Relaxed structures from a DFT study of the aqueous oxidation of the Ge-H bond of Ge(GeH3)(SiH3)2-H (a cluster model of SiGe) by HO2⁻; 3 further explicit waters, one-step oxidation

They can include metastable forms and fragments. Learned potentials proposed many of the starting structures.

The reactants' complex (2 Ge, 17 H, 5 O and 2 Si atoms, charge -1, singlet), relaxed in B3LYP-D4 in a continuum of water:
26
pbc="F F F"
Si 1.425 -1.229 -3.768
Ge 0.197 -0.522 -1.841
Si 1.043 1.589 -1.102
Ge 0.293 -2.288 -0.158
H -1.282 -0.343 -2.265
O -0.915 0.525 2.042
O -1.472 -0.49 2.936
O -1.293 2.783 3.347
O -2.821 0.866 0.259
O 1.674 0.348 2.456
H 1.36 -0.21 -4.85
H 2.853 -1.437 -3.41
H 0.885 -2.51 -4.296
H 1.039 2.539 -2.248
H 2.445 1.433 -0.638
H 0.23 2.173 -0.008
H 0.336 -3.665 -0.856
H -0.946 -2.27 0.76
H 1.558 -2.161 0.714
H -1.331 -1.312 2.434
H -1.17 1.915 2.849
H -2.181 3.082 3.104
H -2.069 0.722 0.915
H -2.519 0.446 -0.559
H 0.684 0.409 2.274
H 1.975 -0.391 1.907

The products' complex (2 Ge, 17 H, 5 O and 2 Si atoms, charge -1, singlet), relaxed in B3LYP-D4 in a continuum of water:
26
pbc="F F F"
Si -1.281 -2 -0.892
Ge 0.585 -0.53 -0.501
Si 1.728 -0.043 -2.561
Ge 2.129 -1.606 1.077
H -2.677 1.167 -1.211
O -0.006 0.998 0.223
O -2.448 1.627 -0.39
O -0.473 0.665 2.762
O -3.179 0.432 2.04
O 1.324 3.117 -0.517
H -0.818 -3.278 -1.498
H -1.977 -2.319 0.384
H -2.273 -1.385 -1.815
H 2.072 -1.304 -3.273
H 0.87 0.776 -3.46
H 2.99 0.705 -2.317
H 1.422 -1.911 2.419
H 3.334 -0.688 1.386
H 2.681 -2.939 0.523
H -1.477 1.379 -0.204
H -0.033 -0.165 3.001
H -0.252 0.798 1.776
H -2.266 0.446 2.408
H -3.055 0.825 1.147
H 2.25 2.951 -0.291
H 0.831 2.283 -0.217
